Simulation summary

r2SCAN meta-GGA gives Ti6NbPd5 (space group Immm) a shortest Ti–Pd bond length of 2.65 angstrom and a shortest Ti–Nb bond length of 2.71 angstrom. r2SCAN meta-GGA predicts that Hf$_3$Rh$_4$Ag (space group R$\bar{3}$m, No. 166) has a shortest Hf–Rh bond length of 2.63 angstrom and a shortest Rh–Ag bond length of 2.84 angstrom. r2SCAN meta-GGA gives Ti$_3$Pd$_2$Pt (space group P4/mmm, No. 123) a shortest Ti–Pd bond length of 2.77 angstrom and a shortest Ti–Pt bond length of 2.77 angstrom. r2SCAN meta-GGA predicts that La$_2$PtSn (space group Amm2, No. 38) has a shortest Pt–Sn bond length of 2.98 angstrom and a shortest La–Pt bond length of 3.06 angstrom. r2SCAN meta-GGA gives Nb$_3$Pd$_2$ (space group I4/mmm, No. 139) a d$_{NN}$(Nb–Nb) of 2.79 angstrom and a d$_{NN}$(Pd–Pd) of 2.79 angstrom. r²SCAN+rVV10 gives (PCl$_4$)(ICl$_2$) (space group P$\bar{4}$2$_1$m, No. 113) a shortest P–Cl bond length of 1.96 angstrom and a shortest I–Cl bond length of 2.57 angstrom. r2SCAN meta-GGA gives K2Be2O3 (space group P21/c) a shortest Be–O bond length of 1.54 angstrom and a shortest K–O bond length of 2.74 angstrom. r²SCAN+rVV10 predicts that CaSc$_2$I$_6$ (space group P$\bar{1}$, No. 2) has a shortest Sc–I bond length of 2.89 angstrom and a shortest Ca–I bond length of 3.06 angstrom. r²SCAN+U predicts that RbSrTiF$_6$ (space group Imma, No. 74) has a shortest Ti–F bond length of 1.95 angstrom, a shortest Sr–F bond length of 2.36 angstrom and a shortest Rb–F bond length of 2.87 angstrom. r2SCAN meta-GGA gives Sc2ZnSn2 (space group P4/mbm) a shortest Zn–Sn bond length of 2.76 angstrom and a shortest Sc–Sn bond length of 2.90 angstrom. r2SCAN meta-GGA predicts that Sr$_5$Ga$_5$Si (space group P$\bar{6}$m2, No. 187) has a d$_{NN}$(Ga–Ga) of 2.64 angstrom, a shortest Sr–Ga bond length of 3.23 angstrom and a shortest Sr–Si bond length of 3.29 angstrom. r²SCAN+rVV10 predicts that CsSrAsS$_4$ (space group P2$_1$/m, No. 11) has a shortest As–S bond length of 2.16 angstrom, a shortest Sr–S bond length of 3.01 angstrom and a shortest Cs–S bond length of 3.52 angstrom.